InHf4N4 (I4/m) by PET-OMat-S (machine-learned potential) (remark: without LO-TO splitting) → highest Γ-point phonon frequency 535 cm^-1
GaAuBi2 (R3m), at 6 GPa by PBEsol (remark: without LO-TO splitting) → highest Γ-point phonon frequency 208 cm^-1
C4 V3 (Immm, orthorhombic), lattice fixed to that of V$_3$B$_4$ by PET-OMAD-S (machine-learned potential) (remark: without LO-TO splitting) → highest Γ-point phonon frequency 986 cm^-1
TaNb2N3 (P4/mmm) by r2SCAN (remark: without LO-TO splitting) → highest Γ-point phonon frequency 544 cm^-1
purple plague (AuAl$_2$) (Fm$\bar{3}$m, cubic), under biaxial strain of -1.2% in the (001) plane by HSE06 (remark: without LO-TO splitting) → highest Γ-point phonon frequency 271 cm^-1
CsCuSe (Cmcm), -2.4% uniaxial strain along [100] by optPBE-vdW (remark: without LO-TO splitting) → highest Γ-point phonon frequency 309 cm^-1
BaZrSe$_3$ (barium zirconium selenide) (Cmmm, orthorhombic) by MACE-MPA-0 (machine-learned potential) (remark: without LO-TO splitting) → highest Γ-point phonon frequency 195 cm^-1
Mo2 Ru5 W1 (Fmm2, orthorhombic) by PET-OMAD-S (machine-learned potential) (remark: without LO-TO splitting) → highest Γ-point phonon frequency 264 cm^-1